DFT results

Formula & Symmetry & Method & Shear modulus G [GPa] & Modulus of elasticity in tension [GPa] \\
\hline
cubic antiperovskite Ca$_3$PN & - & r2SCAN meta-GGA & 58 & 136 \\
Cd2NiO3 & P-3m1 & r2SCAN+U & 64 & 170 \\
Ni2PtO4 & P2221 & r2SCAN+U & 32 & 91 \\
Ru$_{35}$BeO$_2$ & P3m1 & r2SCAN meta-GGA & 198.9 & 497 \\